Calculated properties

monoclinic CaPbV2O8 [C2/m] | r2SCAN+U | shear modulus μ 33 GPa | Young's modulus of elasticity 84 GPa
tetragonal NaCo4Al2As2 [P4/mmm] | r2SCAN | E_form -0.31 eV/atom
tetragonal BeAl2Si2O8 [I4_1/acd], (110) surface plane | r2SCAN | surface energy γ 1.75 J/m^2
cubic ScO [Fm-3m] | r2SCAN | theoretical density 4.61 g/cm^3 | E_coh 6.55 eV/atom | DOS at EF 0.453 per eV per atom
monoclinic Co5MnAu6O12 [C2/m], (10-10) surface plane | r2SCAN | work function 4.88 eV
monoclinic Ca3CdZnAs2S2 [P2_1/m] | DD-RSH-CAM with spin-orbit coupling | calculated lowest direct band-to-band transition energy minus band gap in DD-RSH-CAM 0.04 eV
orthorhombic Ba5Nb2O10 [Cmc2_1] | HSE06 | calculated smallest valence-to-conduction band separation at the same k-point 4.22 eV
K2S [Pnma], P on S's site | the study of a defect (r2SCAN+rVV10, against HSE06's band edges) | impurity formation energy for a Fermi level at the center of the band gap 0.92 eV
Ag2Au3Sc5O10 [C2/m] | r2SCAN | bulk modulus K 144 GPa
trigonal Li5AlSiSe2 [P-3m1] | r2SCAN | calculated E_gap 0.26 eV
Bi3Se2S2 [C2/m], (110) surface | r2SCAN+rVV10 | valence band maximum below the vacuum level 4.77 eV
orthorhombic SrPt5P3 [Cmcm] | r2SCAN | cell volume per atom 17.4 Å^3/atom